DFT results

Formula & System & Theory & Remark & Nuclear quadrupole coupling constant C_Q of ¹⁷O [MHz] & Quadrupolar asymmetry parameter ηQ \\
\hline
amorphous InGaZnO4 of low density (4.75 g/cm³) & O atom (bonded to 2 In and 1 Zn; 3.74 Å from the defect) at interstitial H (charge +1; as a hydroxyl; nearest metals Ga at 2.4 Å, In at 2.7 Å, Zn at 2.9 Å, In at 2.9 Å and Zn at 3.2 Å) & DFT-r2SCAN & such values missed their lab check; a learned potential made the glass & 5.23 & 0.67 \\